When a neutral H interstitial (Hᵢ) in Al₂Ir (P4/mmm) (24-atom cell, Ir-rich growth conditions) is calculated with r2SCAN meta-GGA (remark: doubtful: it includes the strain energy of another functional's geometry), the formation energy is -0.74 eV.
We ran PBE+D3(BJ) on a neutral missing Si atom (VSi) in SnSi₃C₄ (P4̄3m) (32-atom supercell, referenced to the pure elements) (remark: doubtful: it includes the strain energy of another functional's geometry) and found that its formation energy is 7.38 eV.